With r²SCAN+rVV10+SOC, we obtain for CO₁₄ (R3̄m, no. 166) (remark: doubtful) a m_h* (harmonic average over directions) of 7.340 m_0.
Calculations on Zr₂Al₄C₅ (R3̄m, no. 166) (+1.5% uniaxial deformation along [11̄00]) with r2SCAN yield a mean transverse normal strain of -0.309 %.
With PBEsol, we obtain for Sn₃In₅AuNi₃ (Cm, no. 8) a ΔE_f of -0.20 eV/atom.
Calculations on MoZr₂C₂ (P6̄m2, no. 187) with LDA yield a computed E_g of 0.00 eV.
Calculations on Pd₃CoGeSi₃ (Pm, no. 6) with PET-OMat-S (machine-learned potential) yield a frequency of the lowest Γ-point optical mode (negative values denote imaginary frequencies) of 98.27 cm⁻¹.
With SevenNet-l3i5 (machine-learned potential), we obtain for In₂BiLaO₆ (P6̄m2, no. 187) (remark: without LO-TO splitting) a highest phonon wavenumber at q = 0 (without LO–TO splitting) of 570 cm⁻¹.
With r²SCAN0, we obtain for TaGa₂SbO₈ (Cmmm, no. 65) (external pressure of 3 GPa) a computed minimum vertical band gap of 4.744 eV.
With PBEsol, we obtain for Ra2LaOsO6 (Fm-3m) (+2% biaxial strain in the (001) plane) an electronic density of states near the Fermi level (within about 0.2 eV) of 0.228 states/eV per atom, a DOS spin polarization near E_F of 49.28 %, a maximum local spin moment of 1.906 μ_B, an E_strained − E_unstrained of 10.51 meV per atom and a mean biaxial stress (tension positive) of 5.353 GPa.
With LDA, we obtain for MoZrHf₂O₈ (P4̄2m, no. 111) a net magnetic moment μ of 0.16 Bohr magnetons per atom.
Calculations on Zr₃SnSe₆Te₂ (P3m1, no. 156) (external pressure of 4.5 GPa) with r²SCAN+rVV10 yield a lattice parameter a of 3.768 Å, a c of 24.02 Å, a density of 6.305 g/cm³ and an average nearest-neighbor distance ⟨d_NN⟩ of 2.706 Å.
With PET-MAD-S 1.6 (machine-learned potential), we obtain for In3Al2N5 (R-3m) a volume of 10.8 Å3/atom.
With r2SCAN, we obtain for Al₄Rh₅Ti₃ (Pmm2, no. 25) (keeping the Ti₃Co₅Al₄ lattice) a computed E_g of 0.00 eV.
With rev-vdW-DF2, we obtain for WSBr₂I₂ (P1, no. 1) a computed minimum vertical band gap of 0.764 eV.
Calculations on Pt5Ni (P4/mmm) (no spin) with r2SCAN yield a volume of 14.5 Å3/atom.
With HSE06, we obtain for Mo₃Ti (Fm3̄m, no. 225) an electronic density of states near the Fermi level (within about 0.2 eV) of 0.654 states/eV per atom and a mean Fermi velocity ⟨v_F⟩ of 6.801 10⁵ m/s.
With HSE06, we obtain for MoCr₄Hf₂Ta (Pmmm, no. 47) a volume of 15.1 Å3/atom.
With MGGAC, we obtain for CaCsSbCl₆ (P312, no. 149) ((0001) biaxial strain, ε = -0.5%) a strong-absorption edge at α = 10 × 10⁴ cm⁻¹ of 4.193 eV, a reflectance at 589 nm of 7.715 %, an index of refraction n for 589 nm light of 1.769, a k at 589 nm of 0.000, an index of refraction n for 193 nm light of 2.116 and a k at 193 nm of 0.644.
Calculations on Al₂Pt₅U (I4/mmm, no. 139) with PBEsol (remark: without LO-TO splitting) yield a highest phonon wavenumber at q = 0 (without LO–TO splitting) of 339 cm⁻¹.
Calculations on Ti₃ZrHf₄O₄ (Cm, no. 8) with HSE06 yield an electronic density of states near the Fermi level (within about 0.4 eV) of 0.228 states/eV per atom.
Calculations on Ga₇P₂As₃Sb₂ (Cm, no. 8) with HSE06 yield a strong-absorption edge at α = 10 × 10⁴ cm⁻¹ of 2.400 eV, a reflectance at 589 nm of 34.89 %, an index of refraction n for 589 nm light of 3.868, a k at 589 nm of 0.255, an index of refraction n for 193 nm light of 1.476 and a k at 193 nm of 2.836.
Calculations on Cs2AgBiBr6 (Fm-3m) with r²SCAN+D3(BJ) yield a m_h* (harmonic average over directions) of 0.375 m_0.
Calculations on Y2ZrCu6 (P6/mmm) with HSE06 yield a computed E_g of 0.00 eV.
Calculations on FePb2C6N6 (P-3) with r²SCAN+rVV10 yield a volume of 15.4 Å3/atom.
Calculations on Mg₃Zn₃Se₂Te₄ (Cm, no. 8) with SevenNet-l3i5 (machine-learned potential) yield a Hill shear modulus of 16.01 GPa, an isotropic Young's modulus in the Voigt–Reuss–Hill (VRH) scheme of 42.50 GPa, a ν_H of 0.328, a polycrystalline longitudinal elastic wave velocity v_l of 3.783 km s⁻¹, a polycrystalline transverse sound velocity of 1.915 km s⁻¹ and an elastic Debye temperature θ_D of 206.3 K.
Calculations on SnTi3C2Se2 (P3m1) with r2SCAN yield a lattice parameter a of 3.318 Å, a c of 13.12 Å, a density of 5.899 g/cm³, an average nearest-neighbor distance ⟨d_NN⟩ of 2.317 Å, a d_min(Sn–first shell) of 2.508 Å and a distance from tin to the furthest atom in its first coordination sphere of 2.508 Å.
Calculations on T′-CuLa₂O₄ (under +3.6% shear between [100] and [001]) with LDA yield an electronic density of states near the Fermi level (within about 0.2 eV) of 0.172 states/eV per atom, an E_strained − E_unstrained of 2.943 meV per atom and a shearing stress of 1.893 GPa.
Calculations on AlPt₂Ca₂ (Immm, no. 71) (-1.5% uniaxial deformation along [001]) with PBEsol yield a volume of 20.7 Å3/atom.
With WC, we obtain for Cu₃Mn₃Se₈ (R3̄m, no. 166) (parallel (FM) spin order) a volume of 19.6 Å3/atom.
Calculations on CsNaBr2 (P4/nmm) (+0.75% biaxial strain in the (001) plane) with HSE06 yield a conduction-band effective mass of 0.37 m_0.
With mBEEF, we obtain for GaS (R3̄m, no. 166) (external pressure of 2 GPa) (remark: doubtful) a conduction-band effective mass of 0.51 m_0.
Calculations on CuFeBi (P4/nmm) (+1.6% uniaxial strain along [001]) with r2SCAN yield a net magnetic moment μ of 0.91 Bohr magnetons per atom.
Calculations on BiO₂ (I4₁/amd, no. 141) with HSE12 yield an electronic density of states near the Fermi level (within about 0.2 eV) of 0.144 states/eV per atom.